bare (0001) face of ruthenium, bis(cyclopentadienyl)cobalt adsorbed on a full inhibitor layer of (dimethylamino)trimethylsilane (bound by SiMe3(NMe2) → SiC5H14N* + ½ H2; 1.9 per nm²), less one molecule per cell,, 1.57 nm² cell, gas at 10 Pa | transition-state theory on rev-vdW-DF2//r²SCAN+rVV10 (remark: not checked against measurements; with estimated vibrations) | common logarithm of the fraction of sites occupied by the intact molecule at equilibrium at 250 °C, disregarding reactions: -0.4
amorphous SiO2 surface bearing 4.1 OH groups per nm², HfCl4 adsorbed on a full inhibitor layer of (dimethylamino)dimethyl(3,3,3-trifluoropropyl)silane (bound by SiMe2(C2H4CF3)(NMe2) + H* → SiC5H10F3* + C2H7N; 2.1 per nm²), 1.45 nm² cell, gas at 10 Pa | transition-state theory on ωB97M-V//r²SCAN+rVV10 (remark: not checked against measurements; one patch of a glass that a learned potential made; the slab has a lower form; with estimated vibrations) | common logarithm of the fraction of sites occupied by the intact molecule at equilibrium at 250 °C, disregarding reactions: -5.3
bare Cu(111), triethylaluminium adsorbed on a full inhibitor layer of butanethiol (bound by BuSH → C4H9S* + ½ H2; 6.1 per nm²), 1.48 nm² cell, gas at 10 Pa | transition-state theory on rev-vdW-DF2//r²SCAN+rVV10 (remark: not checked against measurements; with estimated vibrations) | common logarithm of the fraction of sites occupied by the intact molecule at equilibrium at 250 °C, disregarding reactions: -9.8
bare (110) face of molybdenum, Mo(CO)6 adsorbed on a full inhibitor layer of iodoethane (bound by EtI → C2H5* + I*; 2.6 per nm²), less one molecule per cell,, 1.54 nm² cell, gas at 10 Pa | transition-state theory on optB88-vdW//r²SCAN+rVV10 (remark: not checked against measurements; it binds more strongly between the inhibitors; with estimated vibrations) | common logarithm of the fraction of sites occupied by the intact molecule at equilibrium at 250 °C, disregarding reactions: -8.5
amorphous Al2O3 surface bearing 7.2 OH groups per nm², MoF6 adsorbed on a full inhibitor layer of acetic acid (bound by AcOH + OH* → C2H3O2* + H2O; 5.4 per nm²), 1.11 nm² cell, gas at 10 Pa | transition-state theory on rev-vdW-DF2//r²SCAN+rVV10 (remark: not checked against measurements; one patch of a glass that a learned potential made; the inhibitors move aside, over an unknown barrier; the reference layer relaxed to a lower form; the slab has a lower form; with estimated vibrations) | common logarithm of the fraction of sites occupied by the intact molecule at equilibrium at 400 °C, disregarding reactions: -12.5
bare W(110), tricarbonyl(cycloheptatriene)molybdenum adsorbed on a full inhibitor layer of pyridine (bound by pyridine → C5H4N* + ½ H2; 4.7 per nm²), 1.48 nm² cell, gas at 10 Pa | transition-state theory on r²SCAN+rVV10 (remark: not checked against measurements; with estimated vibrations) | common logarithm of the fraction of sites occupied by the intact molecule at equilibrium at 250 °C, disregarding reactions: -8.9
β-Si3N4(0001) surface with OH and NH densities of 6.0 and 6.0 nm⁻², respectively, MoCl5 adsorbed on a full inhibitor layer of bis(dimethylamino)dimethylsilane (bound by SiMe2(NMe2)2 + H* → SiC4H12N* + C2H7N; 2.0 per nm²), 1.50 nm² cell, gas at 10 Pa | transition-state theory on optB88-vdW//r²SCAN+rVV10 (remark: not checked against measurements; the slab has a lower form; with estimated vibrations) | common logarithm of the fraction of sites occupied by the intact molecule at equilibrium at 400 °C, disregarding reactions: -7.7
amorphous HfO2 surface bearing 6.7 OH groups per nm², H2O adsorbed on a full inhibitor layer of acetic acid (bound by AcOH + OH* → C2H3O2* + H2O; 6.7 per nm²), 1.19 nm² cell, gas at 10 Pa | transition-state theory on HSE06-D3(BJ)//r²SCAN+rVV10 (remark: r2SCAN+rVV10 missed its lab check on layers' densities and losses; one patch of a glass that a learned potential made) | common logarithm of the fraction of sites occupied by the intact molecule at equilibrium at 250 °C, disregarding reactions: -6.6
clean TiN(100) surface, (1,3-cyclohexadiene)(p-cymene)ruthenium adsorbed on a full inhibitor layer of aniline (bound by aniline → C6H6N* + ½ H2; 4.5 per nm²), 1.78 nm² cell, gas at 10 Pa | transition-state theory on optB88-vdW//r²SCAN+rVV10 (remark: not checked against measurements; with estimated vibrations) | common logarithm of the fraction of sites occupied by the intact molecule at equilibrium at 250 °C, disregarding reactions: -7.9
wurtzite CoO(0001) with 5.7 bridging OH per nm² (a model of native cobalt oxide), H2O adsorbed on a full inhibitor layer of butylphosphonic acid (bound by BuPO3H2 → PC4H10O3* + H*; 2.8 per nm²), 1.40 nm² cell, gas at 10 Pa | transition-state theory on r²SCAN+rVV10 (remark: this method missed its lab check on layers' densities and losses; includes a rearrangement of the surface) | common logarithm of the fraction of sites occupied by the intact molecule at equilibrium at 250 °C, disregarding reactions: -8.3
hydroxylated monoclinic ZrO2 (-111) surface with a bridging OH density of 4.5 nm⁻², tricarbonyl(trimethylenemethane)ruthenium adsorbed on a full inhibitor layer of ethanol (bound by EtOH + OH* → C2H5O* + H2O; 4.5 per nm²), less one molecule per cell,, 1.33 nm² cell, gas at 10 Pa | transition-state theory on ωB97M-V//r²SCAN+rVV10 (remark: not checked against measurements; with estimated vibrations) | common logarithm of the fraction of sites occupied by the intact molecule at equilibrium at 250 °C, disregarding reactions: -4.7
bare (111) face of platinum, MoCl5 adsorbed on a full inhibitor layer of butanal (bound by butanal → C4H7O* + ½ H2; 5.4 per nm²), less one molecule per cell,, 1.67 nm² cell, gas at 10 Pa | transition-state theory on optB88-vdW//r²SCAN+rVV10 (remark: not checked against measurements; it binds more strongly between the inhibitors; rates may be too high at low temperature; the adsorbed precursor is ionized, so this holds only at about one per cell; the reference layer relaxed to a lower form; with estimated vibrations) | common logarithm of the fraction of sites occupied by the intact molecule at equilibrium at 400 °C, disregarding reactions: -6.6
amorphous WO3 with 4.1 × 10¹⁴ OH/cm² (model of W native oxide), H2O adsorbed on a full inhibitor layer of trimethoxy(propyl)silane (bound by Si(nPr)(OMe)3 + H* → SiC5H13O2* + CH4O; 2.0 per nm²), 1.46 nm² cell, gas at 10 Pa | transition-state theory on optB88-vdW//r²SCAN+rVV10 (remark: r2SCAN+rVV10 missed its lab check on layers' densities and losses; one patch of a glass that a learned potential made) | common logarithm of the fraction of sites occupied by the intact molecule at equilibrium at 250 °C, disregarding reactions: -7.9